We ran r²SCAN on HSbZr [#129] and found that its net magnetization is 0.0 Bohr magnetons per atom.
We ran r2SCAN+rVV10 on BCeRh3 [#221] (remark: the magnetic order is undecided) and found that its net magnetization is 0.0 Bohr magnetons per atom.
We ran r²SCAN on CaCuAs [P63/mmc] and found that its net magnetization is 0.0 Bohr magnetons per atom.
We ran HSE on Tl3SbS3 [R3m] and found that its net magnetization is 0.0 Bohr magnetons per atom.